half-Heusler HfPtPb [F-43m] / PBEsol / hole effective mass (harmonic mean over directions) 0.260 m0 / shear modulus (VRH average) 58.51 GPa / Young's modulus (Voigt–Reuss–Hill average) 154.2 GPa / c11 208.2 GPa / c12 107.8 GPa / c44 64.81 GPa
Cd2MgSTe2 [Cm] / r2SCAN (remark: doubtful) / hole effective mass (harmonic mean over directions) 0.343 m0
Ta3ZrO6 [R-3] / PBEsol / hole effective mass (harmonic mean over directions) 2.324 m0 / shear modulus (VRH average) 64.70 GPa / Young's modulus (Voigt–Reuss–Hill average) 169.2 GPa / c11 227.2 GPa / c12 107.8 GPa / c13 103.5 GPa
AlLaSeS [Pm] / LDA (VWN) (remark: doubtful) / hole effective mass (harmonic mean over directions) 1.107 m0
CdBeGeS4 [I-4] / r2SCAN (remark: doubtful) / hole effective mass (harmonic mean over directions) 0.556 m0
CdSb2 [Pna21] / r2SCAN / hole effective mass (harmonic mean over directions) 0.382 m0
Al3AgAs2Te2 [P-4m2] / r2SCAN / hole effective mass (harmonic mean over directions) 0.657 m0
Au4K2Rb2Se3S [Imm2] / LDA / hole effective mass (harmonic mean over directions) 0.763 m0
MgPb3Ga4O10 [P1] / MS-B86bl / hole effective mass (harmonic mean over directions) 2.162 m0
Hg2Zn4S5Se [R3m] / r2SCAN / hole effective mass (harmonic mean over directions) 0.393 m0
Sn2Cs2PSb [P3m1] / SOGGA11 / hole effective mass (harmonic mean over directions) 0.205 m0 / shear modulus (VRH average) 10.54 GPa / Young's modulus (Voigt–Reuss–Hill average) 25.82 GPa / c11 31.19 GPa / c12 8.99 GPa
Ga5P2AsSb2 [I-4m2] / r2SCAN / hole effective mass (harmonic mean over directions) 0.130 m0